Computed values

Calculations on Rb2K2OCl2 (space group I4/mmm, tetragonal) with r²SCAN+rVV10 yield an energy above the convex hull of 23 meV per atom, a cohesive energy of 3.08 eV per atom and a density of 2.65 g cm⁻³.